| Crystal | System | Functional | Remark | Bond dissociation energy at 0 K [eV] |
|---|---|---|---|---|
| removal of CO from gaseous IrH(CO)4 to leave IrH(CO)3 | - | PBE0-D3(BJ)//ωB97X-D3(BJ) | not checked against measurements | 1.34 |
| the gas-phase dissociation HfCl3(OEt) → HfCl2(OEt) + Cl | - | ωB97M-V//ωB97X-D3(BJ) | not checked against measurements | 5.31 |
| unimolecular decomposition of SnH(CF3)(g) to Sn(CF3)(g) and H(g) | - | B2GP-PLYP-D3(BJ)//ωB97X-D3(BJ) | not checked against measurements | 2.50 |
| gas-phase dissociation C6H6 → Ph + H | parent molecule: benzene | ωB97M-V//ωB97X-D3(BJ) | not checked against measurements | 4.83 |
| unimolecular decomposition of AsI3(g) to AsI2(g) and I(g) | - | r2SCAN-D4//ωB97X-D3(BJ) | not checked against measurements | 1.85 |
| unimolecular decomposition of TiF3Cl(g) to TiF3(g) and Cl(g) | - | PBE0-D3(BJ)//ωB97X-D3(BJ) | not checked against measurements | 4.01 |
| unimolecular decomposition of TaHCl2(g) to TaHCl(g) and Cl(g) | - | PBE0-D3(BJ)//ωB97X-D3(BJ) | not checked against measurements; a ground state's spin is unsure | 5.23 |
| unimolecular decomposition of ZrOI2(g) to ZrI2(g) and O(g) | - | CCSD(T)//ωB97X-D3(BJ) | not checked against measurements | 7.75 |